## amorphous SiO2 film surface with an areal OH density of 4.1/nm², reaction [C2H3O2]* + Ru(acac)2(CO)2 → [C2H3O2]Ru(acac)2(CO)* + CO (Ru(acac)2(CO)2 = bis(acetylacetonato)dicarbonylruthenium) at a full inhibitor layer of acetic acid (bound by AcOH + OH* → C2H3O2* + H2O; 3.4 per nm²), 1.45 nm² cell
r2SCAN+rVV10 results
remark: an unconfirmed saddle; one patch of a glass that a learned potential made; the slab has a lower form
reacting Ru-O distance at the transition state: 2.67 Å
reacting Ru-C distance at the transition state: 2.77 Å